DFT results

Calculations on Pt2Ti2VS10 [P-3m1] (in the VSn2Pt2S10 lattice) with HSE06+D3(BJ) yield a largest spin moment on one atom of 1.180 μB.

With PBEsol+SOC, we obtain for PbVS3 [Cmc21] (spins alternating (001) planes) a net moment of 0.00 μB/atom.

Calculations on Al4FeMnMo6C4 [Cm] ([010] axis strained uniaxially by +0.8%) with GGA-PBEsol yield a net moment of 0.14 μB/atom.

Calculations on Zn5HgS5Se [P3m1] ([0001] axis strained uniaxially by -1.6%) with HSE yield a computed smallest direct gap of 2.148 eV, a median energy of the optical transitions of 7.272 eV, an energy relative to the unstrained cell of 1.969 meV/atom and a uniaxial stress, positive in tension of -1.794 GPa.

With r2SCAN+D3(BJ), we obtain for ZrN2O6F2 [P-3m1] an energy of formation of -1.04 eV/atom.

With r2SCAN+rVV10, we obtain for NiCO5 [P1] (two-up, two-down spin sequence) a net moment of 0.00 μB/atom.

Calculations on CuTiSi [P63/mmc] with GGA-PBEsol yield a bulk modulus of 161 GPa.

Calculations on Ni3VTi2 [R-3m] ([1-100] axis strained uniaxially by -1%) with MEAM (force field) yield an energy relative to the unstrained cell of 0.948 meV/atom and a uniaxial stress, positive in tension of -2.204 GPa.